Simulation summary

When the reaction Ru(EtCp)(NC4H4) → C11H12NRu* + H* (by C-H scission; Ru(EtCp)(NC4H4) = (ethylcyclopentadienyl)(pyrrolyl)ruthenium) on bare Mo(110) (1.12 nm² cell) is calculated with r2SCAN+rVV10 (remark: this method missed its lab check on barriers), the transition-state energy relative to the separated reactants is -3.96 eV.
We ran DD-PBE0 on HSE06 geometries on the (O_i + v_Si) complex in c-Si (charge +1, spin 1/2, about C2v symmetry, nucleus: Si with 4 Si at 2.35 to 2.37 Å, 3.63 Å from the atom with the most spin, mean of 4 alike) and found that its net spin within the atom's Voronoi cell is 0.017 electrons.
When Si(NH2)3–NHBH2 + H2O (aqueous Si–N cleavage, SiBN cluster model) (3 further explicit waters, in pure water, associative path) is calculated with r2SCAN-D4/SMD//B3LYP-D4 (remark: this method missed its lab check; the change with temperature is unreliable; probably overstates the barrier, as another protonated group would leave first; ωB97M-V's Si-N barriers are far below those from measured etch rates), the log10 of the Eyring rate constant per bond (s⁻¹) in pure water at 80 °C is -1.8 and the log10 of the Eyring rate constant per bond (s⁻¹) in pure water at 160 °C is 0.6.
We ran r2SCAN+SOC + Boltzmann transport with a constant mean free path on SrAu2 (Imma) (r2SCAN structure, axes a < b < c) (remark: not checked against measurements) and found that its transverse ordinary magnetoresistance Δρ/ρ_0 (three-axis mean, B × mean free path = 100 T·nm) is 1.9 %, its transverse ordinary magnetoresistance Δρ/ρ_0 (three-axis mean, B × mean free path = 1000 T·nm) is 46 %, its longitudinal orbital MR ratio [ρ(B) − ρ(0)]/ρ(0) at Bℓ = 100 T nm, three-axis mean is 0.72 % and its longitudinal orbital MR ratio [ρ(B) − ρ(0)]/ρ(0) at Bℓ = 1000 T nm, three-axis mean is 14 %.
We ran LAK on r2SCAN geometries on an O atom (bonded to 3 In and 1 Zn; 3.01 Å from the defect) at an O vacancy holding two H (charge 0; as two H on metals; the missing O was bonded to 3 In and 1 Ga; nearest metals Ga at 1.8 Å, In at 2.3 Å, In at 2.7 Å, In at 2.7 Å and In at 3.4 Å) in amorphous In-Ga-Zn-O (In:Ga:Zn = 3:1:1) (remark: such values missed their lab check; a learned potential made the glass; the sign means little, as η is near 1) and found that its ¹⁷O QCC (C_Q) is 2.79 MHz.
We ran LC-ωPBE-D3(BJ)/SMD//B3LYP-D4 with no outer waters and a literature proton hydration energy on the aqueous equilibrium [MoO2(C6H4O2)(OH)(H2O)]⁻ ⇌ [MoO3(C6H4O2)]²⁻ + H2O + H⁺ (ligand, in any protonation state: catecholate) (remark: the same calculation in ωB97M-V/SMD missed its lab check; the method's mean absolute error on like measurements is 4.1 log units) and found that its pK_a at 25 °C is 9.3.
When an O atom (bonded to 3 Ga at 1.81 to 2.05 Å) in amorphous Ga2O3 (defect-free, quenched sample 3) is calculated with r2SCAN with semicore states (remark: such values missed their lab check; a learned potential made the glass), the ¹⁷O QCC (C_Q) is 4.94 MHz.
We ran r2SCAN+rVV10 on a Si dangling bond (backed by two N and one O) near the interface of Si4O5N2 on Si(001) (4.1 Å into the amorphous Si4O5N2 from interface 1, total charge 0, reaction: Si-H + HF → Si-F + H2) (remark: one path at one site in one model; an end point may not be fully relaxed; more than one step, with one saddle converged; not checked against measurements) and found that its transition-state energy relative to the isolated neutral passivated site and gas-phase HF is 0.52 eV.
When LaPt2Si2 (P4/nmm) (r2SCAN structure) is calculated with r2SCAN, the v_F (Fermi-surface average) is 5.69 ×10⁵ m/s.
We ran ωB97X-D3(BJ) on gaseous TiCl4(AsH3) (name: (arsine)tetrachlorotitanium) and found that its max. bond angle Cl-Ti-Cl is 118 °.
We ran PBEsol ΔSCF on r2SCAN+rVV10 geometries on a surface Co atom (bonded to H and 9 Co; level with the adsorbate-free surface's top heavy atom; one of 2 alike) beside reacted H2 (split into 2 × H (on Co)) on bare Co(0001) slab (coverage 1.19 per nm²) (remark: its calibration, in a metal, may not carry over; other products may be lower; about the mean of a spin-split line) and found that its Co 2p3/2 core-level binding energy (CLBE, Fermi-level reference, aligned to one measured peak) is 778.23 eV.
We ran ωB97M-V//r2SCAN+rVV10 on the reaction H* + H* → H2(g) (recombinative desorption) at neighbouring atoms of two dimers in one row (Si-H and Si-H) on Si(001)-(2×1)-H surface in which the nearest equivalent top-layer site not bonded to the reaction site holds one Sb atom (no H on Sb, 2.36 nm² cell) (remark: not checked against measurements) and found that its energy of reaction to the separated products is 2.72 eV, its ΔE_r to the adsorbed product state, prior to desorption is 2.67 eV and its desorption energy of the gaseous product is 0.05 eV.
We ran ωB97M-V//ωB97X-D3(BJ) on gaseous Ni(OAc) (name: (acetato)nickel) (remark: not checked against measurements) and found that its IP_vert is 8.13 eV and its adiabatic ionisation energy is 7.94 eV.
When an extra Al atom in amorphous SiBCN with 8% H (charge +1, Fermi level at mid-gap, mean over cells' lowest sites) is calculated with r2SCAN (remark: not checked against measurements; the glass is a bond-switching model; the guest binds to a flaw of the glass in some cells; the glass settled further in some cells), the solution energy with bulk aluminum as the reference state is -2.28 eV and the solution energy with a gas-phase Al atom as reference is -5.87 eV.
When an In atom (bonded to 6 O; 3.64 Å from the defect) at an O vacancy holding one H (charge +1; as H on metal; the missing O was bonded to 1 Ga and 2 Zn; nearest metals Zn at 1.9 Å, Ga at 1.9 Å, Zn at 2.3 Å, Zn at 3.5 Å and In at 3.6 Å) in amorphous In-Ga-Zn oxide (In:Ga:Zn = 1:1:4) is calculated with r2SCAN (remark: not checked against measurements; a learned potential made the glass; without the cell's charged background, about 0.2 eV higher per unit of positive charge; with the core hole its sign may differ), the initial-state In 1s binding energy relative to the average for indium in the defect-free film is 0.05 eV and the initial-state In 1s core-level binding energy shift relative to the same atom in the defect-free structure is 0.03 eV.
When v_Si in zircon-type HfSiO4 (charge -3, spin 1/2, about Cs symmetry, nucleus: O with 1 Si at 1.62 Å and 2 Hf at 2.26 Å, 2.22 Å from the atom with the most spin) is calculated with HSE06 (remark: this charge is never the stable one), the atomic p spin population ρ_p (PAW sphere) is 0.066 electrons.
We ran r2SCAN on interstitial O in zinc-blende SiGe (F-43m) (an ordered alloy, charge 0, Cs symmetry, atom: the defect's O, with 1 Si and 1 Ge as neighbours) and found that its maximum eigenvalue of the atom's 3×3 on-site Hessian block (all other atoms frozen) is 50.1 eV/Å², its intermediate principal value of the onsite force-constant tensor Φ_ii (all other atoms clamped) is 5.20 eV/Å² and its smallest eigenvalue of the on-site force-constant matrix with all other atoms held fixed is 0.92 eV/Å².
When the reaction PH2(tBu) → PH(tBu)* + H* (opening one of the surface's Si-O bonds; PH2(tBu) = (tert-butyl)phosphine) on dehydrated amorphous SiO2 with 1.4 free OH groups per nm² and strained, exposed Si atoms (1.45 nm² cell) is calculated with rev-vdW-DF2//r2SCAN+rVV10 (remark: r2SCAN+rVV10 missed its lab check on barriers; one patch of a glass that a learned potential made; the slab has a lower form), the energy barrier with respect to the adsorbed state is 1.36 eV and the transition-state energy relative to the separated reactants is 0.18 eV.
We ran LAK on r2SCAN geometries on a Zn atom (bonded to 4 O; 3.97 Å from the defect) (the lower in coupling of 2 such) at an O vacancy holding one H (charge -1; as H on metal; the missing O was bonded to 2 Ga and 1 Zn; nearest metals Ga at 1.6 Å, Ga at 1.7 Å, Zn at 2.1 Å, Zn at 2.6 Å and Zn at 3.5 Å) in amorphous Ga-Zn oxide (Ga:Zn = 1:2) (remark: such values missed their lab check; a learned potential made the glass; metals trap two of the electrons, and in HSE06 such forms are almost never as stable as charge +1) and found that its ⁶⁷Zn quadrupolar coupling constant C_Q is 23.7 MHz.
We ran r2SCAN+rVV10 on a free-standing (100) film of 6 cation layers cut from θ (C2/m) Al2O3 (indexed on a 11.8 × 2.9 × 5.6 Å cell, 2×1 cell, with 1 × (O replaced by 2 F) on each face per 33 Å² cell) (remark: not checked against measurements) and found that its mean QTAIM charge of the cations in cation plane 1 from the surface (top and bottom averaged) is 2.51 e, its mean QTAIM charge of the cations in cation plane 2 from the surface (top and bottom averaged) is 2.50 e and its mean QTAIM charge of the cations in cation plane 3 from the surface (top and bottom averaged) is 2.50 e.
We ran scalar-relativistic ωB97M-V on an isolated pair of neutral N and Au atoms (lowest electronic state found, relative to the separate atoms) (remark: not checked against measurements) and found that its E_int at R = 1.8 Å is -1.548 eV.
When the CsCl-type IrAl(110) / about 10 Å of melt-quenched TaN / CsCl-type IrAl(110) junction (mean of 3 small samples, listed from the bottom up, close-packed rows parallel) is calculated with r2SCAN + Landauer transport (remark: this method missed its lab check on sharp joins of pure metals; a learned potential made the glass), the area-normalized resistance is 18.4 fΩ m².
When a single gas-phase pair of neutral Cu and Re atoms (lowest electronic state found, classical scattering by the repulsive part of the potential, Cu striking Re at rest, by laboratory energy) is calculated with scalar-relativistic r2SCAN (remark: not checked against measurements), the nuclear stopping cross section at 134 eV is 214 eV Å², the nuclear stopping cross section at 402 eV is 417 eV Å², the nuclear stopping cross section at 1341 eV is 809 eV Å² and the nuclear stopping cross section at 4024 eV is 1380 eV Å².
We ran rev-vdW-DF2 on TaCp(CO)3 adsorbed on Al-terminated Al3Ta(110) (remark: this method missed its lab check) and found that its formation energy referenced to solid Ta and gas-phase CH4, H2O and H2 is 9.23 eV.
When initially clean anatase TiO2(101) after adsorption of 2.6 HF/nm² (1.16 nm² cell) is calculated with r2SCAN+rVV10 (remark: from a provisional projection), the mean ICOHP of the intact O–Ti back bonds before modification, for surface O bonded to 1 H of the added atoms is -5.92 eV and the avg. ICOHP (O–Ti back bonds, intact), after modification, surface O bound to 1 added H is -3.72 eV.
We ran rev-vdW-DF2 on Ir(CH2CHCH2)2(CH2CCH2) adsorbed on the Ir(211) surface and found that its shortest bond from adsorbate Ir to surface Ir is 2.65 Å, its shortest C-Ir distance (adsorbate C, surface Ir) is 2.09 Å, its r_max(Ir–C), adsorbate-internal bonds is 2.22 Å and its d_max(C-C) within the adsorbate is 1.49 Å.
When the gas-phase dissociation SnH2Br → SnH2 + Br is calculated with ωB97M-V//ωB97X-D3(BJ) (remark: not checked against measurements), the BDE at 0 K is 2.25 eV.
When one NH3 molecule in organosilicate glass (SiCOH) with one methyl group to each Si (modelled as Si22C22O33H66) (at one cell's bottleneck, centred 1.5 Å from the nearest atom of the undisturbed glass, closest contact H to H 2.00 Å, at the transition state) is calculated with r2SCAN+rVV10 (remark: the glass is a bond-switching model; one of the path's saddles is unconfirmed, so the barrier may be too low), the highest harmonic frequency of the guest (host atoms fixed) is 3580 cm^-1, the 2nd highest harmonic frequency of the guest (host atoms fixed) is 3550 cm^-1, the harmonic vibrational frequency of the guest's 3rd highest mode with the glass atoms frozen is 3440 cm^-1, the 4th highest harmonic frequency of the guest (host atoms fixed) is 1640 cm^-1, the 5th highest harmonic frequency of the guest (host atoms fixed) is 1630 cm^-1 and the 6th highest harmonic frequency of the guest (host atoms fixed) is 1110 cm^-1.
We ran r2SCAN+rVV10 on a neutral Zn atom on Ga's site in clean GaAs(111)A-2×2 (1.66 nm² cell) (remark: a carrier lies partly on the slab's underside) and found that its Bader charge of the Zn atom (in the top atomic layer) is 0.51 e, its Bader charge of the Zn atom (in the third atomic layer) is 0.54 e and its Bader charge of the Zn atom (in the fifth atomic layer) is 0.58 e.
We ran HSE06 on In on Hf's site in monoclinic HfO2 (P21/c) (charge 0, spin 1/2, about C1 symmetry, nucleus: O with 2 Hf at 2.07 to 2.11 Å, 1 O at 2.33 Å and 1 In at 2.49 Å, with the most spin) (remark: a lower, rearranged state exists) and found that its atomic p spin population ρ_p (PAW sphere) is 0.530 electrons.
When N_O in amorphous In-Ga oxide (In:Ga = 1:2) (at an O site originally bonded to Ga at 1.84 Å, Ga at 1.88 Å, In at 2.17 Å) is calculated with r2SCAN (remark: a learned potential made the glass; not checked against measurements, and a related check on crystals missed; the RPA puts such levels lower in energy; one site in one model; includes a lasting rearrangement of the glass), the E_c − ε(+1/-1) is 0.74 eV.
When amorphous In2O3 with one O atom replaced by N (mean over sites) is calculated with r2SCAN (remark: a learned potential made the glass; not checked against measurements, and a related check on crystals missed; a single hole may be bound too weakly), the U_eff is 0.11 eV.